DFT results

r2SCAN predicts that BaAuSi (P-6m2, #187) has a density of 7.380 g/cm³, a mean distance to the nearest neighbour of 2.850 Å, a lattice constant a of 4.339 Å, a lattice constant c of 5.000 Å and a mean distance from Ba to its 12 nearest neighbours of 3.539 Å.
HSE06 gives BeCu2SiS4 (Amm2, #38) a theoretical band gap of 1.24 eV.
HSE06 gives ordered AlSb0.5As0.5 (Cmmm, #65) (1 + 1 superlattice) a density of 3.815 g/cm³, a mean distance to the nearest neighbour of 2.516 Å, a lattice constant a of 9.970 Å, a lattice constant b of 10.43 Å, a lattice constant c of 4.198 Å and a mean distance from As to its 4 nearest neighbours of 2.479 Å.
LDA predicts that Co2PtPdCuSi (Pmm2) (1 + 1 superlattice) (remark: doubtful: it includes the strain energy of another functional's geometry) has a formation energy of 0.06 eV/atom.
HSE06 gives ordered Mg0.75Zn0.25Se0.25S0.25Te0.5 (Pm, #6) (2 + 2 superlattice) a hole mass (harmonic mean over directions) of 0.505 m_e.
PBEsol predicts that La2FeIrPd2Sb4 (P21/m, #11) (2 + 2 superlattice) has a volume of 21.2 Å³/atom.
HSE06 predicts that ordered Mo3Mg0.5Cd0.5 (Pm-3, #200) (1 + 1 superlattice) has a volume of 15.8 Å³/atom.
PBEsol gives U2AsPS2 (P4/nmm) (1 + 1 superlattice) a magnetic moment of 0.69 μB/atom.
r2SCAN predicts that Pd2S (P63/mmc, #194) has a volume of 15.9 Å³/atom.
PET-OMat-S (machine-learned potential) predicts that ScInTe2 (R3m, #160) has an elastic constant C44 of 20.07 GPa, a Poisson's ratio (Hill average) of 0.258, a longitudinal speed of sound in a polycrystal of 3.173 km/s, a transverse speed of sound in a polycrystal of 1.813 km/s and an elastic Debye temperature of 190.2 K.
mBEEF gives TlInSn2Bi2 (Pm, #6) (2 + 2 superlattice) a formation energy of 0.11 eV/atom.
vdW-DF-cx gives YTaS4 (P2/m, #10) (remark: doubtful: it includes the strain energy of another functional's geometry) a formation energy of -1.59 eV/atom.
PBEsol gives AgIn (Pnma) a theoretical band gap of 0.00 eV.
MACE-MPA-0 (machine-learned potential) gives Co8FeAg (P2/m, #10) (1 + 1 superlattice) a bulk modulus of 171 GPa.
PBEsol predicts that NbIrSi (Pnma) has a density of states within about 0.4 eV of the Fermi level of 0.392 states/eV per atom.
mBEEF predicts that YSiGe (I-4m2) (1 + 1 superlattice) (remark: doubtful: it includes the strain energy of another functional's geometry) has a formation energy of -0.49 eV/atom.
optB88-vdW predicts that Ca2PtRhSi2 (P-4m2, #115) (1 + 1 superlattice) has a density of states within about 0.4 eV of the Fermi level of 0.572 states/eV per atom.
PBEsol predicts that Ru2BC (P-6m2, #187) (3 + 3 superlattice) has a volume of 9.8 Å³/atom.
PBEsol predicts that SnSe2 (I-42d, #122) has a median energy of the optical transitions of 4.016 eV.
r²SCAN-L predicts that Fe3Ni3C2 (P321, #150) (1 + 1 superlattice) has a magnetic moment of 0.75 μB/atom.
r²SCAN+SOC gives HfFeZn4 (F-43m, #216) a hole mass (harmonic mean over directions) of 0.361 m_e.
PBEsol predicts that Ti4GeBCP (P-6m2, #187) (2 + 2 superlattice) has a formation energy of -0.85 eV/atom.
PBEsol predicts that Mn3Ni (P-6m2, #187) has a density of states within about 0.4 eV of the Fermi level of 1.428 states/eV per atom.
SevenNet-0 (machine-learned potential) gives ordered Hf2Zr1.5Ti1.5Rh (R-3m, #166) (1 + 1 superlattice) a volume of 19.8 Å³/atom.
SG4 gives TiGeO4 (P21, #4) (2 + 2 superlattice) an electron effective mass of 2.97 m_e.
rMS-RPBEl gives VFePt2 (P4/mmm) (remark: doubtful) a magnetic moment of 0.24 μB/atom.
MACE-MPA-0 (machine-learned potential) gives ordered Na2Si0.5Ge0.5O3 (Cm, #8) (1 + 1 superlattice) a volume of 13.9 Å³/atom.
HSE06 gives TaTi (P-3m1) (4 + 4 superlattice) a theoretical band gap of 0.00 eV.
MACE-MPA-0 (machine-learned potential) predicts that CrFe2Ru (I-4m2, #119) has a volume of 11.9 Å³/atom.
LDA predicts that SrPb2 (P-3m1) has a formation energy of -0.45 eV/atom.
TM predicts that Ti2Rh (C2/m, #12) (remark: doubtful: it includes the strain energy of another functional's geometry) has a formation energy of -0.48 eV/atom.
PET-OMat-S (machine-learned potential) gives Li2WS3 (R-3c, #167) a formation energy of -0.81 eV/atom.